Computed values

compound  space group  case  method  remark  result
splitting of the Sn–N bond of SnF3-NHSn(OH)3 (a molecular model of the oxidised surface of tin nitride) on reaction with HCl in water  -  with 3 extra waters treated explicitly, 1 mol L⁻¹ preassembled etchant, metal first coordinates the incoming group  ωB97M-V/SMD//B3LYP-D4  this method missed its lab check; rough, as its top isn't a saddle; the metal has fewer neighbors than in many solids, so may react far more easily than its film; the metal may hold too few waters; ωB97M-V's barriers on metals are below measured ones; forms with a further bridge, which can be much lower, were left out  free energy of activation ΔG_act (25 °C, max. rise from reactants or any prior minimum) 96.5 kJ/mol; log10 of the Eyring rate constant per bond (s⁻¹) at 25 °C and 1 M preassociated etchant -4.1
dissociation of SiH3Cl* into SiH3* and Cl* on the Si-terminated NiSi2(111) surface precovered with 15.6 Si atoms/nm²  -  1.15 nm² surface supercell  harmonic transition-state theory on rev-vdW-DF2  this method missed its lab check on clean surfaces' barriers  log10(kf/s⁻¹) at 200 °C 4.7; log10(kf/s⁻¹) at 300 °C 6.0; log10(kf/s⁻¹) at 400 °C 6.9; log10 of the probability of reaction per surface impingement from the gas at 300 °C -6.7
the aqueous equilibrium [Hf(OH)6]²⁻ + C2H6O2 ⇌ [Hf(C2H5O2)(OH)5]²⁻ + H2O  -  ligand, in any protonation state: ethylene glycol  r2SCAN-D4/SMD//B3LYP-D4 with no outer waters  not checked against measurements, and ωB97M-V/SMD's mean absolute error on binding constants is 9.3 log units  log_10 K (25 °C) 1.6
zinc-blende cadmium telluride  F-43m, No. 216  point defect Ge(Cd), charge +2, atom: Te with 1 Ge at 2.66 Å and 3 Cd at 2.98 Å, 2.7 Å from the defect  r2SCAN ΔSCF  such values missed their lab check, which had only other elements; less sure, as charge may have moved towards the hole  Te 3d binding energy shift with respect to the pristine bulk 1.07 eV; final-state term of the Te 3d CLS (referenced to the defect-free bulk) -0.15 eV
3C-SiC (F-43m) with V on 3.12% of the Si sites (1.5×10²¹ cm⁻³)  -  periodic array of neutral dopants, at the undoped r2SCAN lattice, site symmetry -42m, no spin-orbit coupling  HSE06 on r2SCAN geometries  not checked against measurements; another form is close in energy, and other methods may prefer it  mean position of the second-lowest majority-spin-channel V-d state in the conduction band with respect to the valence-band top 4.08 eV; lower band edge of the next-to-lowest majority-spin V d level inside the conduction band, above EV 3.93 eV; upper band edge of the 2nd-lowest V d level (majority spin) in the CB above the VB edge 4.21 eV; filling of the second-lowest majority-spin V d level in the conduction band 0.0 %; V-projected weight of the second-lowest majority-spin V d level within the conduction band 45 %
Si(100)-(2×1), with one H on each dimer atom  -  N atom (in NO; bonded to O, and to 2 Si of the surface) of reacted NO (inserted into a surface Si-Si bond), coverage 0.85 per nm²  r2SCAN ΔSCF on r2SCAN+rVV10 geometries  not checked against measurements; other products may be lower; less sure, as electrons probably drifted into a level that the hole pulls down  N 1s core-level shift with respect to N bound to 3 H atoms in gaseous NH3 -1.70 eV; final-state component ΔE_final of the N 1s shift from N bonded to 3 H in NH3 gas -4.38 eV
Sn–O bond cleavage in Sn(OH)3-OSn(OH)3 (a cluster model of SnO2) by H3PO4 in aqueous solution  -  1 further explicit water, etchant at 1 M, pathway in which the metal is attacked first by the new group  ωB97M-V/SMD//B3LYP-D4  this method missed its lab check; includes the metal's uptake of water; the metal may hold too few waters; forms with a further bridge, which can be much lower, were left out  ΔEel(separated reactants → product complex) -109.1 kJ/mol
Li at the Σ3 (111)[1-10] symmetric tilt grain boundary in bcc Mo  -  one solute atom per 0.69 nm²  DFT-PBEsol  only its sign in r2SCAN was checked against measurements  Rice-Wang change in work of separation per solute atom, solute at its most stable site on either fracture surface (negative if embrittling) -1.62 eV
[Ce(C2H4NO2)2(OH)(H2O)3] species in an aqueous medium  -  dodecahedral, doublet, ligand bound by 2 amine N and 2 carboxyl O; ligand, in any protonation state: glycinate  B3LYP-D4/C-PCM with no outer waters  -  Ce–O(carboxy) bond length, shortest 2.451 Å; longest Ce–O coordination bond length to a carboxyl donor atom 2.485 Å; shortest amine N–Ce bond 2.670 Å; maximum Ce–N_amine distance 2.691 Å; cerium–hydroxide bond length 2.321 Å; length of the shortest Ce–OH₂ bond 2.628 Å
HZO (HfZrO4)  Pc, No. 7  W(Hf)-Mg(Hf), polar orthorhombic phase, Hf and Zr in alternate (001) planes, charge -1, spin 1/2, about C1 symmetry, nucleus: O with 2 Zr at 2.13 to 2.22 Å, 1 W at 2.15 Å and 1 Mg at 2.16 Å, 2.15 Å from the atom with the most spin  DFT-HSE06  -  isotropic ¹⁷O hyperfine constant A_iso -0.85 MHz; ¹⁷O anisotropic hfi parameter (A∥ − a)/2 -4.39 MHz; spin-up minus spin-down electron count in the atom's Voronoi cell 0.031 electrons; integrated p spin density inside the atomic PAW sphere 0.012 electrons
GaEt3 adsorbed on Ge(100)-(2×1), with one Cl on each dimer atom  -  coverage 0.78 per nm², reacted: split into GaC4H10Cl (with Cl from the surface, on Cl) and C2H5 (on Ge), 1 Ga-C bond opened  r2SCAN+rVV10  not checked against measurements; other products may be lower  reactive adsorption energy E_ads vs. gas-phase adsorbate (more negative = stronger binding) -1.72 eV
SiH2Cl2 on silicon-terminated CoSi2(111) with a pre-existing acetylacetonate (acac) coverage of 3.4 per nm²  -  1.49 nm² cell, acac: acetylacetonate  RPBE//rev-vdW-DF2  the same calculation in rev-vdW-DF2 missed its lab check on clean surfaces; the surface itself rearranges; the layer rearranges into a lower form than its reference; an adsorbed state may be short-lived; the layer has a lower arrangement that the search missed; the clean surface's cell may differ in width  E_ads − E_ads(clean surface), positive if weaker -0.06 eV